Computed values

We ran HSE06-D3//r²SCAN+rVV10 on atomic H on bare alpha-MoO<sub>3</sub>(010) (surface concentration 0.77E14 cm-2) (remark: not checked against measurements) and found that its ΔE<sub>ads</sub> (negative means binding) is -3.01 eV and its E<sub>ad</sub> referenced to 0.5 H<sub>2</sub> is -0.74 eV.
When gaseous Ti(allyl)Cl2 (name: (allyl)dichlorotitanium) is calculated with ωB97M-V//ωB97X-D3(BJ) (remark: not checked against measurements), the adiabatic IP is 7.72 eV.
We ran transition-state theory on rev-vdW-DF2//r²SCAN+rVV10 (no better than guessing on published processes) on the initial uptake of PCl3 with no inhibitor on Si(100)-(2×1), with one Cl on each dimer atom versus amorphous SiO2 with 4.1 OH per nm² (precursor at 10 Pa) (remark: this method missed its lab check on sticking probabilities; first steps on ideal surfaces, not a film's selectivity; one patch of a glass that a learned potential made; the limits are for a further step that takes 1 s or no time; the slab has a lower form; this approach missed its lab check on selectivity) and found that its lower bound on log10 of the uptake rate on chlorine-terminated silicon relative to SiO<sub>2</sub> at 400 °C is -16.2, its lower bound on log10 of the uptake rate on chlorine-terminated silicon relative to SiO<sub>2</sub> at 500 °C is -15.9, its lower bound on log10 of the uptake rate on chlorine-terminated silicon relative to SiO<sub>2</sub> at 600 °C is -15.6, its log₁₀ of the Cl-terminated Si to SiO<sub>2</sub> uptake-rate ratio at 400 °C (upper limit) is -9.1, its log₁₀ of the Cl-terminated Si to SiO<sub>2</sub> uptake-rate ratio at 500 °C (upper limit) is -7.9 and its log₁₀ of the Cl-terminated Si to SiO<sub>2</sub> uptake-rate ratio at 600 °C (upper limit) is -7.0.
We ran TASK on r²SCAN+rVV10 geometries on the short-circuited TiN(111)/Pca2_1-Hf<sub>0.5</sub>Zr<sub>0.5</sub>O<sub>2</sub>(001)/TiN(111) heterostructure with each electrode terminated by its Ti plane (8 cation planes thick, ordered alloy, rock-salt TiN strained to fit the film, abrupt single-domain model, polarization counted from cubic fluorite, with 1 O added for each outermost cation at its top interface) (remark: not checked against measurements; a band edge is near the Fermi level in r2SCAN+rVV10, so carriers may spill into the film; such voltages were far off in lab checks, mostly with the wrong sign) and found that its V<sub>built</sub>-in (top-electrode minus bottom-electrode electron barrier, zero electric displacement) is 0.28 V.
When a vacancy of O in alpha-quartz GeO2 (space group P3121) (charge +1, spin 1/2, about C1 symmetry, nucleus: O with 2 Ge at 1.74 Å, 4.43 Å from the atom with the most spin) is calculated with HSE06 (remark: this charge is never the stable one), the principal component of A(¹⁷O) with the smallest absolute value is -6.78 MHz, the principal component of A(¹⁷O) with the second-largest magnitude is -6.86 MHz, the largest-magnitude principal value of the ¹⁷O hyperfine tensor is -9.88 MHz and the A<sub>iso</sub>^core(¹⁷O) is 0.62 MHz.
When the initial uptake of (ethylcyclopentadienyl)(pyrrolyl)ruthenium with no inhibitor on natively oxidised tungsten (modelled by amorphous WO<sub>3</sub> with 4.1 OH per square nanometre) against amorphous SiO<sub>2</sub> with 4.1 OH per square nanometre (at 10 Pa precursor) is calculated with transition-state theory on r²SCAN+rVV10 (no better than guessing on published processes) (remark: this method missed its lab check on sticking probabilities; first steps on ideal surfaces, not a film's selectivity; one patch of a glass that a learned potential made; the limits are for a further step that takes 1 s or no time; the slab has a lower form; this approach missed its lab check on selectivity; uptake on SiO2 is rough), the lower bound of log10 of the oxidized-W-to-SiO<sub>2</sub> uptake-rate ratio at 150 °C is 0.0 and the upper limit of log10 of the uptake rate on oxidised W over that on SiO<sub>2</sub> at 150 °C is 7.1.
When the ligand dissociation step Al(CH<sub>3</sub>CH(CH<sub>2</sub>)CH<sub>3</sub>)2L* → Al(CH<sub>3</sub>CH(CH<sub>2</sub>)CH<sub>3</sub>)L* + CH<sub>3</sub>CH(CH<sub>2</sub>)CH<sub>3</sub>* (L = N,N'-dimethylacetamidinate) on Al/Rh-terminated RhAl(110) (Me-amd: N,N'-dimethylacetamidinate) is calculated with harmonic transition-state theory on RPBE//rev-vdW-DF2 (remark: the reactant is unbound in this method, so this means little), the log10 k<sub>fwd</sub> (s⁻¹) at 200 °C is 10.2, the log10 k<sub>fwd</sub> (s⁻¹) at 300 °C is 10.8 and the log10 k<sub>fwd</sub> (s⁻¹) at 400 °C is 11.3.
We ran non-spin-polarized r²SCAN+rVV10//rev-vdW-DF2 on the reaction CH4* → CH3* + H* on CsCl-type RuSi(110) (remark: the same calculation in rev-vdW-DF2 missed its lab check; these minima needn't be the lowest) and found that its ΔE‡_fwd relative to the local minimum adjoining the TS on the reactant side is 1.008 eV and its intrinsic reverse barrier from the local minimum adjoining the transition state on the product side is 0.117 eV.